Simulation summary

Q: What does r2SCAN+rVV10 give for the reaction HfCl4 → HfCl3* + Cl* at a full inhibitor layer of trimethoxy(phenyl)silane (bound by SiPh(OMe)3 + H* → SiC8H11O2* + CH4O; 2.5 per nm²) on OH-terminated amorphous HfO$_2$ (6.7 OH nm⁻²) (1.19 nm² cell) (remark: not checked against measurements; an unconfirmed saddle; one patch of a glass that a learned potential made)?
A: The ΔE$_{TS}$ (vs. separated reactants) is 0.94 eV, the activation energy from the adsorbed state is 1.93 eV and the change in transition-state energy due to the inhibitor (inhibited − uninhibited, most favorable site on each) is 3.21 eV.

Q: What does rev-vdW-DF2//r2SCAN+rVV10 give for the reaction Hf(NMe2)4 → C8H23HfN4* + H* (by C-H scission; Hf(NMe2)4 = tetrakis(dimethylamido)hafnium) at a full inhibitor layer of benzenethiol (bound by PhSH → C6H5* + S* + ½ H2; 2.0 per nm²) on clean W(110) surface (1.48 nm² cell) (remark: not checked against measurements; an unconfirmed saddle)?
A: The ΔE$_{TS}$ (vs. separated reactants) is -0.25 eV, the activation energy from the adsorbed state is 0.61 eV and the change in transition-state energy due to the inhibitor (inhibited − uninhibited, most favorable site on each) is 2.79 eV.

Q: What does optB88-vdW//r2SCAN+rVV10 give for the reaction O-[C4H12NSi]* + HfCl4 → O-HfCl3* + [C4H12NSi]Cl at a full inhibitor layer of bis(dimethylamino)dimethylsilane (bound by SiMe2(NMe2)2 + H* → SiC4H12N* + C2H7N; 1.8 per nm²) on OH-terminated amorphous Al$_2$O$_3$ (7.2 OH nm⁻²) (1.11 nm² cell) (remark: not checked against measurements; an unconfirmed saddle; one patch of a glass that a learned potential made; the slab has a lower form)?
A: The ΔE$_{TS}$ (vs. separated reactants) is 0.65 eV and the activation energy from the adsorbed state is 1.91 eV.

Q: What does RPBE//r2SCAN+rVV10 give for the reaction Si-H* + MoOCl4 → Si-MoOCl3* + HCl (ligand exchange on a hydrogen-ended surface) on Si(100)-(2×1):H, one H per surface dimer atom (1.18 nm² cell) (remark: not checked against measurements; a higher saddle may lie on the way; the path was followed in a higher electronic state)?
A: The relative energy of the transition state (zero = separated reactants) is 1.69 eV and the reverse barrier from the adsorbed products is 0.42 eV.